Computed values

| formula | system | theory | TS bond length of the new H-O bond [Å] | TS bond length of the new B-N bond [Å] | saddle-point distance R(N···H) of the bond broken in the reaction [Å] | saddle-point distance R(B···O) of the bond broken in the reaction [Å] | lower limit of the transition-state imaginary vibrational frequency [cm-1] |
|---|---|---|---|---|---|---|---|
| (0001) face of β-Si$_3$N$_4$ bearing 6.0 NH$_2$ and 6.0 NH per 100 Å² | reaction N-H* + B(OEt)3 → N-B(OEt)2* + EtOH (first ligand exchange), calculated in a cell of 1.50 square nanometers | r2SCAN+rVV10 | 1.19 | 1.57 | 1.35 | 1.70 | 1233 |